{"compound": "β-Si3N4(10-10) (4.5 NH2 nm⁻², 4.5 NH nm⁻²) covered with 3.0 nm⁻² of adsorbed HF", "system": "periodic surface cell, 1.32 nm² in area", "method": "r²SCAN+rVV10", "remark": "from a provisional projection", "mean ICOHP of the intact Si–N back bonds before modification, for surface Si bonded to 1 F of the added atoms [eV]": -8.15, "average Si-N back-bond ICOHP after surface modification (unbroken bonds, surface Si with 1 added F) [eV]": -8.56}